Compound & Symmetry & System & Method & Result \\
\hline
Cd3CaO4 & Cmmm & +1% biaxial (001) strain at constant perpendicular cell length & HSE & computed minimum vertical band gap 1.505 eV; strain energy 2.349 meV atom⁻¹; average of the two in-plane principal stresses (tension taken as positive) 2.966 GPa \\
Ga2NSb & P3m1 & strained +4.5% in shear between [1-100] and [0001] & HSEsol & computed Eg 0.00 eV \\